Formula  System  Theory  Remark  Work function of the uncoated surface [eV]
clean iridium (111) surface  ordered monolayer of the carboxylic acid C12H22O2 (R-COOH → RCOO* + ½ H2, R = undec-10-enyl), grafting density 4.49 molecules/nm², 2 per simulation cell  r2SCAN+rVV10 on rev-vdW-DF2 geometries  not checked against measurements  5.64
clean copper (110) surface  ordered monolayer of the amine C6H7N (R-NH2 → RNH2*, R = phenyl), grafting density 3.19 molecules/nm², 2 per simulation cell  optB88-vdW on rev-vdW-DF2 geometries  not checked against measurements; noisy by about 0.05 eV  4.76
bare θ-TaN(0001), ending in Ta  ordered monolayer of the phosphonic acid C6H7O3P (R-PO(OH)2 → RPO3H* + ½ H2, R = phenyl), 4.48 molecules per nm², 2 per cell  rev-vdW-DF2  not checked against measurements  5.27
clean aluminum (111) surface  ordered monolayer of the phosphonic acid C4H11O3P (R-PO(OH)2 → RPO3H* + ½ H2, R = butyl), grafting density 4.15 molecules/nm², 2 per simulation cell  rev-vdW-DF2  not checked against measurements  4.23
bare TiN(100)  ordered monolayer of the thiol C7H8S (R-SH → RS* + ½ H2, R = benzyl), 4.48 molecules per nm², 2 per cell  optB88-vdW on rev-vdW-DF2 geometries  not checked against measurements; noisy by about 0.05 eV  3.19
clean tantalum (110) surface  ordered monolayer of the phosphonic acid C12H11O3P (R-PO(OH)2 → RPO3H* + ½ H2, R = biphenyl-4-yl), grafting density 5.21 molecules/nm², 2 per simulation cell  optB88-vdW on rev-vdW-DF2 geometries  not checked against measurements; noisy by about 0.05 eV  4.99